Calculated properties

We ran transition-state theory on r²SCAN+rVV10 (no better than guessing on published processes) on the initial uptake of PH3 with no inhibitor on clean germanium (100) with p(2×2) buckled dimers versus amorphous SiO$_{2}$ with OH groups at a density of 4.1 nm⁻² (gas-phase precursor at a pressure of 10 Pa) (remark: this method missed its lab check on sticking probabilities; first steps on ideal surfaces, not a film's selectivity; one patch of a glass that a learned potential made; the limits are for a further step that takes 1 s or no time; the slab has a lower form; this approach missed its lab check on selectivity; uptake on bare Ge may be too low) and found that its lower limit of the log10 uptake rate ratio (bare Ge/SiO$_{2}$) at 400 °C is 11.9, its lower limit of the log10 uptake rate ratio (bare Ge/SiO$_{2}$) at 500 °C is 8.8, its lower limit of the log10 uptake rate ratio (bare Ge/SiO$_{2}$) at 600 °C is 6.3, its upper bound on log₁₀[r$_{uptake}$(bare Ge)/r$_{uptake}$(SiO$_{2}$)] at T = 400 °C is 21.2, its upper bound on log₁₀[r$_{uptake}$(bare Ge)/r$_{uptake}$(SiO$_{2}$)] at T = 500 °C is 19.3 and its upper bound on log₁₀[r$_{uptake}$(bare Ge)/r$_{uptake}$(SiO$_{2}$)] at T = 600 °C is 17.2.